Crystal, Case, Theory, Remark, Thermochemical reaction threshold ΔE(0 K) [eV]
gas-phase dissociative ionization e⁻ + BMeBr → BBr⁺ + CH3 + 2 e⁻, -, B2GP-PLYP-D3(BJ)//ωB97X-D3(BJ), not checked against measurements, 12.39
the gas-phase dissociative electron attachment e⁻ + P(vinyl) → P⁻ + C2H3, -, ωB97M-V//ωB97X-D3(BJ), not checked against measurements, 2.98
TaCl2Br2⁺ + Br + 2e⁻ channel in electron ionization of gaseous TaCl2Br3, -, B2GP-PLYP-D3(BJ)//ωB97X-D3(BJ), not checked against measurements, 9.93
gas-phase ion-pair formation e⁻ + SiF3(NHMe) → SiF3⁻ + NHMe⁺ (rearranged) + e⁻, -, PBE0-D3(BJ)//ωB97X-D3(BJ), not checked against measurements, 8.40
gas-phase ion-pair formation e⁻ + GaMe2Et → GaMeEt⁺ + CH3⁻ + e⁻, -, PBE0-D3(BJ)//ωB97X-D3(BJ), not checked against measurements, 9.01
the gas-phase ion-pair formation e⁻ + AlHBr → AlH⁺ + Br⁻ + e⁻, -, CCSD(T)//ωB97X-D3(BJ), not checked against measurements, 7.93
"dipolar dissociation (DD) channel e + SeO2F2 → F⁻ + [SeO2F]⁺ + e (gas phase, rearranged cation)", -, ωB97M-V//ωB97X-D3(BJ), not checked against measurements, 10.67
the gas-phase dissociative ionization e⁻ + NbOBr3 → NbBr3 + O⁺ + 2 e⁻, -, ωB97M-V//ωB97X-D3(BJ), not checked against measurements, 21.06
gas-phase dissociative electron attachment e⁻ + MeOCH2CH2OMe → CH3OCH2CH2O⁻ + CH3, "parent molecule: 1,2-dimethoxyethane", r²SCAN-D4//ωB97X-D3(BJ), not checked against measurements, 1.34
the gas-phase dissociative ionization e⁻ + TaCpCl4 → TaCl4⁺ + Cp + 2 e⁻, -, PBE0-D3(BJ)//ωB97X-D3(BJ), not checked against measurements, 10.03
the gas-phase dissociative ionization e⁻ + Me2C=CH2 → CH3C(CH2)2⁺ + H + 2 e⁻, parent molecule: isobutene, ωB97M-V//ωB97X-D3(BJ), -, 11.56
the gas-phase dissociative electron attachment e⁻ + BHFCl → BHCl + F⁻, -, PBE0-D3(BJ)//ωB97X-D3(BJ), not checked against measurements, 3.82
gas-phase dissociative electron attachment e⁻ + n-C5H12 → CH3CHCH2CH2CH3⁻ + H, parent molecule: pentane, B2GP-PLYP-D3(BJ)//ωB97X-D3(BJ), not checked against measurements, 4.30
gas-phase dissociative ionization e⁻ + n-C3F7I → CF3CFCF2I⁺ (rearranged) + F + 2 e⁻, parent molecule: heptafluoro-1-iodopropane, B2GP-PLYP-D3(BJ)//ωB97X-D3(BJ), this method's mean absolute error is over its lab check's limit, 13.15
reaction SbClBr2(g) + e⁻ → SbClBr⁺(g) + Br⁻(g) + e⁻, -, B2GP-PLYP-D3(BJ)//ωB97X-D3(BJ), not checked against measurements, 7.69
gas-phase ion-pair formation e⁻ + Si(O)MeCl → SiOCl⁻ + CH3⁺ + e⁻, -, B2GP-PLYP-D3(BJ)//ωB97X-D3(BJ), not checked against measurements, 10.28